First-principles data

crystal; system; theory; remark; result
amorphous-phase InGaZnO4; Zn atom (bonded to 4 O at 1.92 to 2.07 Å), defect-free, melt-quenched sample 3; HSE06 on r2SCAN geometries; "such values missed their lab check; a learned potential made the glass"; ⁶⁷Zn quadrupole coupling constant (C_Q) -15.3 MHz
amorphous ternary oxide containing indium and zinc in a mole ratio of 1 to 2; Zn atom (bonded to 4 O at 1.95 to 1.98 Å), defect-free, melt-quenched sample 2; r²SCAN; "such values missed their lab check; a learned potential made the glass"; "⁶⁷Zn quadrupole coupling constant (C_Q) 30.2 MHz; EFG asymmetry parameter η 0.21"
amorphous indium gallium zinc oxide with an atomic ratio of In:Ga:Zn = 2:1:3; Zn atom (bonded to 5 O at 1.92 to 2.19 Å), defect-free, melt-quenched sample 1; r²SCAN; "such values missed their lab check; a learned potential made the glass"; "⁶⁷Zn quadrupole coupling constant (C_Q) -27.5 MHz; EFG asymmetry parameter η 0.44"
amorphous ternary oxide containing gallium and zinc in a mole ratio of 1 to 2; Zn atom (bonded to 4 O at 2.02 to 2.12 Å), defect-free, melt-quenched sample 1; HSE06 on r2SCAN geometries; "such values missed their lab check; a learned potential made the glass"; ⁶⁷Zn quadrupole coupling constant (C_Q) -14.9 MHz